Computed values

DFT (r2SCAN) run on Pt3Ca2Ge2 (C2/m, monoclinic) finished: elastic stiffness constant C44 = 47.5 GPa, elastic stiffness constant C55 = 28.5 GPa, elastic stiffness constant C66 = 52.4 GPa, elastic stiffness constant C15 = -0.2 GPa, elastic stiffness constant C25 = -4.1 GPa, elastic stiffness constant C35 = 8.3 GPa
DFT (r2SCAN) run on Ba3Ga3TaSi2O14 (P321) finished: elastic stiffness constant C11 = 153 GPa, elastic stiffness constant C12 = 65.3 GPa, elastic stiffness constant C13 = 76.0 GPa, elastic stiffness constant C33 = 174 GPa, elastic stiffness constant C44 = 58.6 GPa, elastic stiffness constant C14 = -4.3 GPa